{"compound": "MgZn2O3", "space_group": "R3", "system": "external pressure of 5 GPa", "method": "PBEsol", "low-frequency dielectric constant": 7.8}
{"compound": "Y2MnCoPb2", "space_group": "P-4m2", "method": "PBEsol", "total magnetic moment per atom [Bohr magnetons per atom]": 0.71}